{"compound": "GeSnTe₂", "space_group": "C2, no. 5", "system": "Tl_Sn (site 2 of 3), 1 of 9 replaced", "method": "r2SCAN", "unit-cell parameter a [angstrom]": 7.546, "lattice constant b [angstrom]": 13.64, "c lattice constant [angstrom]": 7.601, "average of the 6 shortest interatomic distances from the doping site [angstrom]": 3.266, "atomic volume change ΔΩ/Ω_0 [%]": -0.954}
{"compound": "BGa₃N₃P", "space_group": "P3m1, no. 156", "system": "(112̄0) surface plane, film thickness 4.8 Å", "method": "r2SCAN+rVV10", "remark": "doubtful: it includes the strain energy of another functional's geometry", "surface formation energy [J m⁻²]": 1.81}
{"compound": "Zr5Ta3C4", "space_group": "Cm", "method": "r2SCAN", "density of states within about 0.4 eV of the Fermi energy [states/eV per atom]": 0.541}
{"compound": "ZrNbVGe6", "space_group": "P2", "method": "PET-OMat-S (machine-learned potential)", "aggregate shear-wave velocity V_S [km s⁻¹]": 3.329, "θ_D^el [K]": 430.7}
{"compound": "MoTaW₄", "space_group": "P3̄m1, no. 164", "system": "(101̄0) surface plane, film thickness 11.7 Å", "method": "r2SCAN", "workfunction [eV]": 4.25}
{"compound": "As₂Se₃ (diarsenic triselenide)", "space_group": "C2/m, no. 12", "system": "Ta_As (6-fold site), 1 of 12 replaced", "method": "r2SCAN+D3(BJ)", "substitution energy [eV]": -1.04}
{"compound": "GeSi₂Sn₂", "space_group": "P1, no. 1", "system": "P_Sn (site 2 of 4), 1 of 12 replaced", "method": "HSE06", "computed widest gap in the density of states around E_F [eV]": 0.473, "computed electronic gap between occupied and empty levels [eV]": 0.000}
{"compound": "Pd₂Si (dipalladium silicide)", "space_group": "Fm3̄m, no. 225", "system": "(111) surface plane, film thickness 13.1 Å", "method": "HSE06", "density of states within about 0.2 eV of the Fermi energy [states/eV per atom]": 0.383}
{"compound": "Rh₇Y", "space_group": "Fm3̄m, no. 225", "method": "LDA", "density of states within about 0.4 eV of the Fermi energy [states/eV per atom]": 1.059}
{"compound": "Ba5Ga5Si", "space_group": "P-6m2", "method": "AM05", "density of states within about 0.4 eV of the Fermi energy [states/eV per atom]": 0.432}
{"compound": "Cu₅Pd₄", "space_group": "I4/mmm, no. 139", "method": "vdW-DF2", "remark": "doubtful: it includes the strain energy of another functional's geometry", "enthalpy of formation [eV per atom]": 0.02}
{"compound": "IrSb₂", "space_group": "P2₁/c, no. 14", "system": "(001) surface plane, film thickness 12.2 Å", "method": "SCAN", "workfunction [eV]": 4.66}
{"compound": "AgBr₆K₂Ni", "space_group": "R3̄, no. 148", "system": "(101̄0) surface plane, film thickness 6.3 Å", "method": "PBEsol", "remark": "doubtful: the gap is so narrow that the bands may be crossed or inverted", "computed bandgap energy [eV]": 0.07}
{"compound": "TiTa2Ru5Al2", "space_group": "P4/mmm", "system": "Fe substituting for Ru (next to 8 Al), 20% Fe", "method": "LDA", "density of states within about 0.4 eV of the Fermi energy [states/eV per atom]": 0.618}
{"compound": "As₂Be₂LiNa", "space_group": "P3̄m1, no. 164", "method": "PBEsol", "computed bandgap energy [eV]": 1.31}
{"compound": "UOS (uranium(IV) oxysulfide)", "space_group": "P4/nmm, no. 129", "system": "As_S, 1 of 8 replaced", "method": "HSE06", "remark": "doubtful: it includes the strain energy of another functional's geometry", "substitution energy [eV]": 3.21}
{"compound": "shandite-type In₂Ni₃Se₂", "system": "N_Se, 1 of 8 replaced", "method": "SG4", "density of states within about 0.4 eV of the Fermi energy [states/eV per atom]": 0.482}
{"compound": "ClF₂NaSn", "space_group": "P2₁/m, no. 11", "method": "PBEsol", "remark": "without LO-TO splitting", "highest phonon wavenumber at q = 0 (without LO–TO splitting) [cm⁻¹]": 421}
{"compound": "L12 CrPt₃", "system": "(311) surface plane, film thickness 7.0 Å", "method": "HISS", "magnetic moment [μB/atom]": 0.97}
{"compound": "AsBaF", "space_group": "Cmcm, no. 63", "system": "(100) surface plane, film thickness 8.9 Å", "method": "PBEsol", "workfunction [eV]": 2.51}
{"compound": "AgAsLi₂Te₄", "space_group": "I4̄2m, no. 121", "method": "PBEsol", "atomic volume [A^3/atom]": 29.3}
{"compound": "CaCu₂GeS₄", "space_group": "I4̄2m, no. 121", "method": "r2SCAN", "computed direct band gap [eV]": 1.674}
{"compound": "AuMg₄Sn", "space_group": "R3̄m, no. 166", "method": "r2SCAN", "density of states within about 0.4 eV of the Fermi energy [states/eV per atom]": 0.361}
{"compound": "L12 NbRu₃", "space_group": "Pm3̄m, no. 221", "system": "(311) surface plane, film thickness 7.0 Å", "method": "r2SCAN+D3(BJ)", "workfunction [eV]": 4.26}